Computed values

[transition-state theory on r²SCAN+rVV10] Si(100)-2×1:Cl, with a single Cl on every dimer atom, reaction Hf(MeCp)2Me(OMe) → HfC13H17O(Cl)* + CH3* (in which the surface's Si-Cl bond parts, with what it took from the surface in brackets; Hf(MeCp)2Me(OMe) = methoxo(methyl)bis(methylcyclopentadienyl)hafnium), in-plane cell area 1.18 nm², pressure of the gas 10 Pa (remark: this method missed its lab check on sticking probabilities; with estimated vibrations): log10 of the prefactor of the reaction from the adsorbed state in s⁻¹ at 250 °C = 11.8, log10[k(250 °C)/s⁻¹] for the adsorbed precursor state reacting = -5.4
[transition-state theory on rev-vdW-DF2//r²SCAN+rVV10] TiN(111) surface with 1 ML of NH at the lattice positions of the next N layer, MoOCl4 adsorbed, 0.93 nm² of surface per supercell (remark: not checked against measurements; crowded by its periodic images; the adsorbed molecule is an ion): k_B T² d ln k_des/dT for molecular desorption at 250 °C = 2.23 eV, log10 k_des (k_des in s⁻¹) for desorption of the intact molecule at 150 °C = -9.9, log10 k_des (k_des in s⁻¹) for desorption of the intact molecule at 250 °C = -4.8, log10 k_des (k_des in s⁻¹) for desorption of the intact molecule at 350 °C = -1.4, log10 k_des (k_des in s⁻¹) for desorption of the intact molecule at 450 °C = 1.1
[transition-state theory on rev-vdW-DF2//r²SCAN+rVV10] wurtzite CoO(0001) with 5.7 bridging OH per nm² (a model of cobalt's native oxide), tetrakis(dimethylamido)hafnium adsorbed on a full inhibitor layer of butylphosphonic acid (bound by BuPO3H2 → PC4H10O3* + H*; 2.8 per nm²), less one molecule per cell,, 1.40 nm² cell (remark: not checked against measurements; this method nearly closes the oxide's gap; with estimated vibrations): k_B T² d ln k_des/dT for molecular desorption at 250 °C = 0.97 eV, log10 k_des (k_des in s⁻¹) for desorption of the intact molecule at 150 °C = 10.7, log10 k_des (k_des in s⁻¹) for desorption of the intact molecule at 250 °C = 13.0
[transition-state theory on r²SCAN+rVV10] clean Ru(0001) surface, bis(cyclopentadienyl)dimethylhafnium adsorbed on a full inhibitor layer of trimethoxy(propyl)silane (bound by Si(nPr)(OMe)3 → SiC6H15O3* + ½ H2; 1.9 per nm²), less one molecule per cell,, 1.57 nm² of surface per supercell (remark: not checked against measurements; with estimated vibrations): k_B T² d ln k_des/dT for molecular desorption at 250 °C = 1.81 eV, log10 of the frequency factor for molecular desorption in s⁻¹ at 250 °C = 20.3, log10 k_des (k_des in s⁻¹) for desorption of the intact molecule at 150 °C = -1.2, log10 k_des (k_des in s⁻¹) for desorption of the intact molecule at 250 °C = 2.9, log10 k_des (k_des in s⁻¹) for desorption of the intact molecule at 350 °C = 5.7
[transition-state theory on r²SCAN+rVV10] clean Cu(111) surface, (1-ethyl-1,4-cyclohexadiene)(ethylbenzene)ruthenium adsorbed on a full inhibitor layer of aniline (bound by aniline → C6H6N* + ½ H2; 5.4 per nm²), 1.48 nm² of surface per supercell (remark: not checked against measurements; with estimated vibrations): log10 k_des (k_des in s⁻¹) for desorption of the intact molecule at 150 °C = 12.3
[r²SCAN+rVV10] clean NiAl(110) surface, reaction HfCp(NMe2)3 → C11H22HfN3* + H* (by C-H scission; HfCp(NMe2)3 = (cyclopentadienyl)tris(dimethylamido)hafnium), 0.92 nm² of surface per supercell (remark: this method missed its lab check on barriers): ΔE_TS (vs. separated reactants) = -0.22 eV
[r²SCAN+rVV10] a-HfO2 slab with 6.7 surface OH per nm², reaction SiCl4 → SiCl3* + Cl*, 1.19 nm² of surface per supercell (remark: one patch of a glass that a learned potential made): final-state (FS) bond length of the new Si–O bond = 1.72 Å, final-state (FS) bond length of the new Cl–Hf bond = 2.80 Å
[rev-vdW-DF2//r²SCAN+rVV10] a-Al2O3 slab with 7.2 surface OH per nm², reaction MoF6 → MoF5* + F* at a full inhibitor layer of butylphosphonic acid (bound by BuPO3H2 + OH* → PC4H10O3* + H2O; 5.4 per nm²), 1.11 nm² of surface per supercell (remark: not checked against measurements; from a constrained structure, not a true saddle; one patch of a glass that a learned potential made; the reference layer relaxed to a lower form; the slab has a lower form): ΔE_TS = E_TS(with inhibitor) − E_TS(without inhibitor), best site on each surface = 6.19 eV